Q: What does HSE06+D3 give for C22H12S4 (space group P-1) (at 3 GPa)?
A: The average electron effective mass is 2.70 m0.

Task: estimate the GGA-PBEsol result for LaBi2O4Cl (space group P4/mmm) (+1% biaxial strain in the (001) plane, other dimensions held).
Answer: average electron effective mass 0.27 m0

Q: What does r2SCAN+D3(BJ) give for SnBr2I2 (space group C2/c)?
A: The average electron effective mass is 0.92 m0.

Task: estimate the GGA-PBEsol result for NaBaSrO6At (space group F-43m).
Answer: average electron effective mass 0.42 m0

Q: What does r²SCAN give for pseudobrookite-type MgTi₂O₅ (shear strain of +3.6% between the [010] and [100] directions) (remark: doubtful)?
A: The average electron effective mass is 1.89 m0.

Q: What does r2SCAN+D3(BJ) give for C7H5NS5 (space group P-1) (-0.5% uniaxial strain along [100])?
A: The average electron effective mass is 1.65 m0.

Q: What does r²SCAN give for orthorhombic-II HfO₂ (biaxially strained by -3% in the (001) plane)?
A: The average electron effective mass is 0.87 m0.

Task: estimate the HSE06+D3 result for C8H8Br4 (space group P21/c) (+2.25% biaxial strain in the (001) plane, other dimensions held).
Answer: average electron effective mass 2.66 m0

Q: What does DFT-LDA give for HfTeSe₄ (space group C2/m, #12)?
A: The average electron effective mass is 0.12 m0.

Q: What does SCAN give for HfSn₃S₇Se (space group R3m, #160) (biaxially strained by -2.4% in the (0001) plane)?
A: The average electron effective mass is 0.40 m0.

Q: What does GGA-PBEsol give for MgZnO2 (space group Cm)?
A: The average electron effective mass is 0.26 m0.

Task: estimate the SCAN+rVV10 result for BaMgSbH (space group P4/nmm, #129).
Answer: average electron effective mass 0.43 m0